Computed values

DFT-r2SCAN predicts that Zr₃Ru₅Si₂ (P4/mbm) has a shear modulus of 112 GPa and a Young's modulus of 286 GPa.
DFT-r2SCAN predicts that MgIn3 (Pm-3m) has a shear modulus of 11 GPa and a Young's modulus of 32 GPa.